DFT results

We ran RPBE//r2SCAN+rVV10 on the reaction O-SbCl2* + Se(SiMe3)2 → O-SbCl(Se(SiMe3))* + SiMe3Cl (ligand swap with a co-reactant; following O-H* + SbCl3 → O-SbCl2* + HCl; the grafted Sb is bonded to one O of the surface) on α-cristobalite SiO2(101) with 4.9 single Si-OH groups per nm² (surface supercell of 1.63 nm²) (remark: not checked against measurements) and found that its adsorption energy before reaction (negative if bound) is 0.28 eV, its energy change on going from the separated reactants to the separated products is -0.15 eV, its reaction energy from separated reactants to adsorbed products, before desorption is 0.61 eV and its energy of desorption of the gaseous product is -0.76 eV.